Simulation summary

La6RuIrAu2 [P21/c] by r2SCAN meta-GGA → EFG tensor eigenvalue V_zz for Ru 3.41 ×10²¹ V/m², electric field gradient asymmetry η at the ruthenium nucleus 0.58, magnitude of C_Q(Ru) 37.9 MHz, highest nuclear quadrupole resonance frequency of ruthenium 10.8 MHz
BaLaS2F [P4/nmm] by r2SCAN+rVV10 → EFG tensor eigenvalue V_zz for Ba 4.04 ×10²¹ V/m², electric field gradient asymmetry η at the barium nucleus 0.00, magnitude of C_Q(Ba) 23.0 MHz, highest nuclear quadrupole resonance frequency of barium 11.5 MHz, EFG tensor eigenvalue V_zz for La -13.1 ×10²¹ V/m², electric field gradient asymmetry η at the lanthanum nucleus 0.00
Y2RuSn [No. 123] by r2SCAN meta-GGA → EFG tensor eigenvalue V_zz for Sn -16.5 ×10²¹ V/m², electric field gradient asymmetry η at the tin nucleus 0.00
Y5InSi2 [No. 140] by r2SCAN meta-GGA → EFG tensor eigenvalue V_zz for In -1.01 ×10²¹ V/m², electric field gradient asymmetry η at the indium nucleus 0.00, magnitude of C_Q(In) 18.9 MHz, highest nuclear quadrupole resonance frequency of indium 3.15 MHz, EFG tensor eigenvalue V_zz for Si 2.29 ×10²¹ V/m², electric field gradient asymmetry η at the silicon nucleus 0.33
Cs6I3Br2F [No. 12] by r2SCAN+rVV10 → EFG tensor eigenvalue V_zz for Br -2.14 ×10²¹ V/m², electric field gradient asymmetry η at the bromine nucleus 0.06, magnitude of C_Q(Br) 16.0 MHz, highest nuclear quadrupole resonance frequency of bromine 8.00 MHz, EFG tensor eigenvalue V_zz for F 0.39 ×10²¹ V/m², electric field gradient asymmetry η at the fluorine nucleus 0.21
BaSrLaBiO6 [No. 2] by r2SCAN meta-GGA → EFG tensor eigenvalue V_zz for Ba -6.70 ×10²¹ V/m², electric field gradient asymmetry η at the barium nucleus 0.56, magnitude of C_Q(Ba) 38.2 MHz, highest nuclear quadrupole resonance frequency of barium 20.1 MHz, EFG tensor eigenvalue V_zz for Sr -6.36 ×10²¹ V/m², electric field gradient asymmetry η at the strontium nucleus 0.10
Y2Ir3Pd2B4 [No. 69] by r2SCAN meta-GGA → EFG tensor eigenvalue V_zz for Y 7.23 ×10²¹ V/m², electric field gradient asymmetry η at the yttrium nucleus 0.04, EFG tensor eigenvalue V_zz for Pd 4.17 ×10²¹ V/m², electric field gradient asymmetry η at the palladium nucleus 0.51, magnitude of C_Q(Pd) 66.5 MHz, highest nuclear quadrupole resonance frequency of palladium 19.1 MHz
Cs2CuBr5 [I4mm] by r2SCAN+rVV10 → EFG tensor eigenvalue V_zz for Cs 5.36 ×10²¹ V/m², electric field gradient asymmetry η at the cesium nucleus 0.01, magnitude of C_Q(Cs) 0.445 MHz, highest nuclear quadrupole resonance frequency of cesium 0.095 MHz, EFG tensor eigenvalue V_zz for Cu -13.6 ×10²¹ V/m², electric field gradient asymmetry η at the copper nucleus 0.00
Ag2BeSnTe4 [I-42m] by r2SCAN+rVV10 → EFG tensor eigenvalue V_zz for Ag -4.04 ×10²¹ V/m², electric field gradient asymmetry η at the silver nucleus 0.00, EFG tensor eigenvalue V_zz for Be -0.02 ×10²¹ V/m², EFG tensor eigenvalue V_zz for Sn 3.79 ×10²¹ V/m², electric field gradient asymmetry η at the tin nucleus 0.00, EFG tensor eigenvalue V_zz for Te 45.7 ×10²¹ V/m²
PrNi4Cd [F-43m] by r2SCAN meta-GGA → EFG tensor eigenvalue V_zz for Pr 0.00 ×10²¹ V/m², EFG tensor eigenvalue V_zz for Ni -1.33 ×10²¹ V/m², electric field gradient asymmetry η at the nickel nucleus 0.00, magnitude of C_Q(Ni) 5.20 MHz, highest nuclear quadrupole resonance frequency of nickel 2.60 MHz, EFG tensor eigenvalue V_zz for Cd 0.00 ×10²¹ V/m²
Hf2MoO6 [No. 2] by r2SCAN+U → EFG tensor eigenvalue V_zz for Hf 9.49 ×10²¹ V/m², electric field gradient asymmetry η at the hafnium nucleus 0.41, magnitude of C_Q(Hf) 773 MHz, highest nuclear quadrupole resonance frequency of hafnium 163 MHz, EFG tensor eigenvalue V_zz for Mo -8.07 ×10²¹ V/m², electric field gradient asymmetry η at the molybdenum nucleus 0.91
Y3AsSe2 [No. 71] by r2SCAN meta-GGA → EFG tensor eigenvalue V_zz for As 2.49 ×10²¹ V/m², electric field gradient asymmetry η at the arsenic nucleus 0.45, magnitude of C_Q(As) 18.7 MHz, highest nuclear quadrupole resonance frequency of arsenic 9.68 MHz, EFG tensor eigenvalue V_zz for Se -1.51 ×10²¹ V/m², electric field gradient asymmetry η at the selenium nucleus 0.10
Ba4Zn3In [No. 139] by r2SCAN meta-GGA → EFG tensor eigenvalue V_zz for Ba -2.26 ×10²¹ V/m², electric field gradient asymmetry η at the barium nucleus 0.70, magnitude of C_Q(Ba) 12.9 MHz, highest nuclear quadrupole resonance frequency of barium 6.97 MHz, EFG tensor eigenvalue V_zz for In -0.73 ×10²¹ V/m², electric field gradient asymmetry η at the indium nucleus 0.00
Au4ICl3 [No. 35] by r2SCAN+rVV10 → EFG tensor eigenvalue V_zz for I -63.4 ×10²¹ V/m², electric field gradient asymmetry η at the iodine nucleus 0.73, magnitude of C_Q(I) 1056 MHz, highest nuclear quadrupole resonance frequency of iodine 292 MHz
Rb4Ce3BiTe8 [No. 166] by r2SCAN+rVV10 → EFG tensor eigenvalue V_zz for Bi -8.27 ×10²¹ V/m², electric field gradient asymmetry η at the bismuth nucleus 0.00, magnitude of C_Q(Bi) 84.4 MHz, highest nuclear quadrupole resonance frequency of bismuth 14.1 MHz
Rh3Pd2B2 [No. 12] by r2SCAN meta-GGA → EFG tensor eigenvalue V_zz for Pd 1.89 ×10²¹ V/m², electric field gradient asymmetry η at the palladium nucleus 0.70, magnitude of C_Q(Pd) 30.1 MHz, highest nuclear quadrupole resonance frequency of palladium 8.37 MHz, EFG tensor eigenvalue V_zz for B 0.49 ×10²¹ V/m², electric field gradient asymmetry η at the boron nucleus 0.61